When MgBe₂Te₃ (magnesium beryllium telluride) (Cmc2₁, orthorhombic) is calculated with r²SCAN, the shear modulus G is 27 GPa and the Young's modulus is 69 GPa.
We ran r²SCAN on Ra₄RuO₆ (radium ruthenium oxide) (I4/mmm, tetragonal) and found that its shear modulus G is 41 GPa and its Young's modulus is 105 GPa.